Computed values

A Mn-on-Ru substitution in CuRuTa in I4mm, No. 107 (1 in 9) was studied in DFT-PBEsol, where its ΔE_sub equals 0.63 eV.

Within BLYP, a Sr-on-K substitution (next to 3 Bi and 6 K) in BiK2Rb in P-6m2, No. 187 (1 in 12) (remark: doubtful: it includes the strain energy of another functional's geometry) is found to have a ΔE_sub of -0.18 eV.

Cd substituting for Pd (11-fold site) in ZrPd6Si4 in P-6m2 (1 in 36) was studied in hybrid DFT (HSE06) (remark: doubtful), where its ΔE_sub equals 2.21 eV.

Al substituting for Sn (site 3 of 5) in Sn7GeO8 in P4mm (1 in 14) was studied in rev-vdW-DF2, where its ΔE_sub equals -1.34 eV.